Calculated properties

Ca4As2ClI (R-3m)
functional: HSE06 hybrid DFT
conduction-band effective mass: 0.44 mₑ

Cu3VO3Te (R3m)
functional: DFT (PBEsol)
remark: doubtful
conduction-band effective mass: 0.52 mₑ

CdZnMg2O4 (I-4)
functional: DFT-LDA
conduction-band effective mass: 0.24 mₑ

ordered K2Se0.5Te0.5 (R-3m)
functional: r2SCAN meta-GGA
conduction-band effective mass: 0.33 mₑ

LiAsSe2 (R3m)
functional: r2SCAN meta-GGA
conduction-band effective mass: 0.19 mₑ

GaIn3Ca2Te8 (Pm)
functional: r2SCAN meta-GGA
conduction-band effective mass: 0.29 mₑ

TeSe3O8 (Pm)
functional: HSE06+D3(BJ)
remark: doubtful
conduction-band effective mass: 1.29 mₑ

Bi3O4Br (P4/mmm)
functional: r2SCAN meta-GGA
conduction-band effective mass: 0.28 mₑ

Al2La2SeS3 (Pm)
functional: r2SCAN meta-GGA
conduction-band effective mass: 0.45 mₑ

ordered In0.4Ga0.6N (I-4m2)
functional: HSE06 hybrid DFT
conduction-band effective mass: 0.14 mₑ

TlFrIBr (P2/m)
functional: DFT (PBEsol)
conduction-band effective mass: 0.41 mₑ

CdN6 (C2)
functional: optB88-vdW
remark: doubtful
conduction-band effective mass: 0.77 mₑ

Cs2Fr3HBr4 (C2/m)
functional: DFT (PBEsol)
conduction-band effective mass: 0.59 mₑ

MgAu2Sr2O2Se2 (I4/mmm)
functional: r2SCAN meta-GGA
conduction-band effective mass: 0.15 mₑ

HfZnIn2N4 (Pm)
functional: revTPSS
conduction-band effective mass: 0.13 mₑ

Mg4BeSe5 (I-4)
functional: PBEsol+D3(BJ)
conduction-band effective mass: 0.18 mₑ

ZnAg2SiS2TeSe (P1)
functional: mBJ
conduction-band effective mass: 0.24 mₑ

HfSn3S5Se3 (R3m)
functional: TASK
conduction-band effective mass: 0.43 mₑ

ZrK3NaSe4 (P-43m)
functional: DFT (PBEsol)
conduction-band effective mass: 0.90 mₑ

Hg3MgSeSTe2 (Pm)
functional: HLE17
conduction-band effective mass: 0.05 mₑ

InAl2P2As (P3m1)
functional: WC
conduction-band effective mass: 0.33 mₑ

CsHSe (Pm)
functional: r²SCAN+rVV10
conduction-band effective mass: 0.42 mₑ

YInSe3 (P21/m)
functional: HSE06 hybrid DFT
conduction-band effective mass: 0.26 mₑ

AgScSe2 (P-42_1m)
functional: DFT-LDA
conduction-band effective mass: 0.74 mₑ

Cd6S4TeSe (Cm)
functional: PBEsol+D3(BJ)
conduction-band effective mass: 0.09 mₑ

SnTlAgClF5 (P1)
functional: DFT (PBEsol)
conduction-band effective mass: 0.79 mₑ

Cu2CdSiTe2S2 (Fmm2)
functional: DFT (PBEsol)
conduction-band effective mass: 0.14 mₑ

Hg3BeS4 (P-43m)
functional: DFT (PBEsol)
conduction-band effective mass: 0.08 mₑ

Au2CaSiTe4 (I-42m)
functional: mBJ
conduction-band effective mass: 0.12 mₑ

CdSiCl6 (R-3)
functional: DFT (PBEsol)
conduction-band effective mass: 0.45 mₑ

TeAsBr (P63mc)
functional: TASK
conduction-band effective mass: 0.32 mₑ

GaBP2 (P-4m2)
functional: mBJ
conduction-band effective mass: 0.29 mₑ